Si(100) 2×1 with both atoms of every dimer bearing one Br, etch step (*Si)2(*SiBr)SiBr + Br(g) → (*Si)(*SiBr)SiBr2 + *Si• (Br• breaking the Si-Si back bond), cell area 1.18 nm² / r2SCAN+rVV10 (remark: without the halogen atom's spin-orbit coupling) / zero-point correction to the adsorption energy before reaction: 0.01 eV